| Compound | Symmetry | System | Theory | Remark | Result |
|---|---|---|---|---|---|
| BaSrSn | F-43m | - | PET-OMAD-S (machine-learned potential) | without LO-TO splitting | highest-frequency Γ mode without LO–TO splitting 101 cm⁻¹ |
| Nb4TaCN4 | P-6m2, hexagonal | - | PET-OMat-S (machine-learned potential) | - | lowest zone-center optical phonon frequency (negative if imaginary) 90.84 cm⁻¹ |
| GaAl3N4 (gallium aluminum nitride) | Pmn21, orthorhombic | - | PBEsol | - | mean atomic volume 10.7 A^3/atom |
| SrPtAs (strontium platinum arsenide) | P-6m2, hexagonal | - | OFR2 | doubtful: it includes the strain energy of another functional's geometry | relative total energy (P63/mmc phase taken as zero) -4.55 meV atom⁻¹ |
| Sc4SnN2S | P-6m2 | - | PET-MAD-S 1.6 (machine-learned potential) | - | C44 95.73 GPa; VRH Poisson's ratio 0.186; longitudinal wave velocity of the polycrystalline aggregate 7.123 km/s; transverse sound velocity v_t of the polycrystalline aggregate 4.424 km/s; Debye temperature derived from elastic moduli 582.7 K |
| IrCoGeSi | Pmn21 | - | r2SCAN+rVV10 | - | mean density of states in a window of roughly ±0.2 eV centred on E_F 0.472 states/eV per atom |
| Hf3N4 (hafnium nitride) | R-3m, rhombohedral | - | r²SCAN | doubtful: two programs disagree under PBEsol | c lattice constant 25.14 Å |
| SrMg2TeO6 | R-3, rhombohedral | at 5 GPa | r²SCAN | - | lowest zone-center optical phonon frequency (negative if imaginary) 103.2 cm⁻¹; ε_∞ (isotropic average) 3.177; n_∞ (orientational average) 1.782; refractive index difference n_e − n_o 0.043 |
| ZrTi2SSe5 | Cm, monoclinic | - | rVV10 | - | ΔE_f -1.21 eV atom⁻¹ |
| ScLa | P-3m1 | - | HSE06 | - | mean atomic volume 31.5 A^3/atom |
| Ga2AsSb | P-4m2, tetragonal | +0.75% biaxial strain in the (001) plane | PBEsol | - | E(ε) − E(0) 0.735 meV atom⁻¹; average in-plane stress (tensile positive) 0.700 GPa |
| lithium niobite (LiNbO2) | - | -3% uniaxial strain along [11-20], other dimensions held | evGW@r2SCAN | - | calculated band gap 2.63 eV |